{"compound": "SnSiGeC", "space_group": "#44", "method": "r²SCAN", "formation energy from the elements [eV atom⁻¹]": 0.4}
{"compound": "AuCu3Sn4", "space_group": "P2/m", "system": "neutral Au vacancy, 32-atom cell, from the pure elements", "method": "PET-OMAD-S (machine-learned potential)", "defect formation enthalpy ΔH_f [eV]": 0.9}
{"compound": "copper chromium selenide CuCrSe2", "space_group": "#160", "system": "(11-20) face, 7.4 Å thin film", "method": "r²SCAN", "average DOS within approximately ±0.2 eV of the Fermi level [states/eV per atom]": 0.196, "spin polarization near the Fermi level [%]": 100, "max. atomic spin moment m_s [μ_B]": 3.359}
{"compound": "yttrium scandium nitride YSc5N6", "space_group": "#12", "system": "(100) face, 14.6 Å thin film", "method": "PBE", "electron affinity (EA) [eV]": 3.3}
{"compound": "PbSnSeTe", "space_group": "R3m", "method": "revPBE", "remark": "doubtful: it includes the strain energy of another functional's geometry", "formation energy from the elements [eV atom⁻¹]": -0.4}
{"compound": "Mn-Co-Pd-Ni compound MnCoPdNi", "space_group": "#25", "system": "(110) face, 8.5 Å thin film", "method": "BLYP", "calculated band gap E_g [eV]": 0.0}
{"compound": "zirconium nitride ZrN", "space_group": "#194", "method": "PBE", "average DOS within approximately ±0.4 eV of the Fermi level [states/eV per atom]": 0.267}
{"compound": "3R-WS2", "system": "ultrathin sheet, number of layers: 5", "method": "PBE", "remark": "doubtful", "electron affinity (EA) [eV]": 3.9}
{"compound": "Ti2NbVO8", "space_group": "Immm", "method": "LAK", "magnetization M [μB/atom]": 0.2}
{"compound": "ordered W0.5Mo0.5O3", "space_group": "#6", "system": "Ta dopant on a W site, 1/4 substitution", "method": "rVV10", "lattice parameter a [Å]": 3.895, "lattice parameter b [Å]": 3.757, "unit cell dimension c [Å]": 7.285, "⟨d_NN⟩ (dopant site, 5-fold coordination) [Å]": 1.962, "atomic volume change ΔΩ/Ω_0 [%]": 0.666}
{"compound": "hcp Cu(0001) surface", "system": "10.3 Å thin film", "method": "r²SCAN", "average DOS within approximately ±0.2 eV of the Fermi level [states/eV per atom]": 0.334}
{"compound": "Ga5Al2As7", "space_group": "Cm", "system": "Ge substituting for Ga (site 2 of 5), 1 in 15", "method": "PET-MAD-S 1.6+D3(BJ) (machine-learned potential)", "substitution energy E_sub [eV]": 1.0}